a single Ta adatom at an A step (with a square microfacet) of Os(0001)
functional: transition-state theory on r2SCAN+rVV10
remark: this method missed its lab check on barriers
step-edge diffusion hop rate per path along the lower side of the step at 25 °C: 1.1e-08 s⁻¹
step-edge diffusion hop rate per path along the lower side of the step at 100 °C: 0.00014 s⁻¹
step-edge diffusion hop rate per path along the lower side of the step at 250 °C: 7.0 s⁻¹
step-edge diffusion hop rate per path along the lower side of the step at 400 °C: 2800 s⁻¹

Au monomer at an A step (square microfacet) on Rh(111)
functional: transition-state theory on r2SCAN+rVV10 with PBEsol's prefactor
remark: this method missed its lab check on barriers; the slab's magnetism may be an artefact
step-edge diffusion hop rate per path along the lower side of the step at 25 °C: 400000 s⁻¹
step-edge diffusion hop rate per path along the lower side of the step at 100 °C: 9.2e+06 s⁻¹
step-edge diffusion hop rate per path along the lower side of the step at 250 °C: 3.4e+08 s⁻¹
step-edge diffusion hop rate per path along the lower side of the step at 400 °C: 2.5e+09 s⁻¹

single Cu adatom at a triangular-microfacet step edge (B step) on the (111) face of Ag
functional: transition-state theory on RPBE with r2SCAN+rVV10's prefactor
remark: the same calculation in r2SCAN+rVV10 missed its lab check on barriers
step-edge diffusion hop rate per path along the lower side of the step at 25 °C: 1.8e+08 s⁻¹
step-edge diffusion hop rate per path along the lower side of the step at 100 °C: 1.2e+09 s⁻¹
step-edge diffusion hop rate per path along the lower side of the step at 250 °C: 1e+10 s⁻¹
step-edge diffusion hop rate per path along the lower side of the step at 400 °C: 3.3e+10 s⁻¹